DFT results

At the r²SCAN+rVV10 level, the etch step (*N)3SiF + H2O(g) → (*N)2SiF(OH) + *NH (H2O breaking the Si-N back bond) on F/NH-terminated a-Si3N4 (4.3 F/nm², 4.3 NH/nm²) (cleavage of the 1.80 Å bond of the Si initially coordinated by F at 1.58 Å and N at 1.73, 1.77 and 1.80 Å, cell area 1.16 nm²) (remark: not checked against measurements; one patch of a glass that a learned potential made; one site of one small amorphous model; the surface is metastable, as it has a lower form) shows an adsorption energy before reaction (negative if bound) of -0.64 eV. At the PBEsol on r²SCAN+rVV10 geometries level, La substituting for Hf at the 180° domain wall on (010) in ferroelectric orthorhombic (Pca2_1) HfO2 (with the tetragonal pattern kept and the polar layers in register, at -1% biaxial strain across the polar axis, charge -1, defect at (0, 0, 0) of the non-polar parent's cell, one defect per 53 Å² of wall) (remark: not checked against measurements; the wall slides freely from some places; uncorrected for its images' field, which can attract the wall) shows a binding energy to the wall (positive if they attract) of 0.265 eV. At the r²SCAN+rVV10 level, bare Ru(10-10) following oxygen adsorption, 6.5 × 10¹⁴ cm⁻² O added (surface area of 0.92 nm² per cell) (remark: r2SCAN+rVV10's magnetism here may be an artefact) shows a number of broken back bonds in the cell of 0.0. At the DD-PBE0 on HSE06 geometries level, Co on In's site in bixbyite In2O3 (Ia-3) (charge 0, spin 2, on the In site with 6 O at a mean 2.18 Å, about S6 symmetry, nucleus: In with 6 O at 2.13 to 2.24 Å, 3.81 Å from the atom with the most spin, mean of 6 alike) shows a net spin on the atom (in its Voronoi cell) of 0.002 electrons. At the r²SCAN+rVV10//rev-vdW-DF2 level, H2O on a NiSi(010) surface terminated by both Ni and Si atoms (indexed with b < a < c) (remark: the same calculation in rev-vdW-DF2 missed its lab check on binding energies) shows a harmonic free energy of adsorption at 10 Pa (200 °C) of 0.36 eV, a harmonic free energy of adsorption at 10 Pa (300 °C) of 0.59 eV and a harmonic free energy of adsorption at 10 Pa (400 °C) of 0.81 eV. According to DFT-r2SCAN, the H_i–Sn_Hf center in monoclinic HfO2 (charge -1, C1 symmetry, local vibrational mode: the 2nd highest of 3) has an isotope shift of the harmonic wavenumber (D in place of the defect's H) of -381.0 cm-1 and a harmonic H/D wavenumber ratio (D in place of the defect's H) of 1.387. According to detailed balance with unit sticking on rev-vdW-DF2, atomic I adsorbed on Ni-terminated δ-Ni2Si(100) (axes b < a < c) (remark: this method missed its lab check on binding energies) has a log10 of the desorption rate constant in s⁻¹ (200 °C) of -18.6, a log10 of the desorption rate constant in s⁻¹ (300 °C) of -12.9 and a log10 of the desorption rate constant in s⁻¹ (400 °C) of -8.9. According to DFT-r2SCAN, O vacancy in the vicinity of the a-InGaZnO4/a-Al2O3 interface (1.2 Å into the amorphous Al2O3 from interface 1, total charge +1, reaction: H in the O vacancy → the vacancy + H on a nearby anion) (remark: one path at one site in one model; the reactants have a lower arrangement; the products have a lower arrangement; not checked against measurements) has a reaction energy (final less initial state) of 1.01 eV.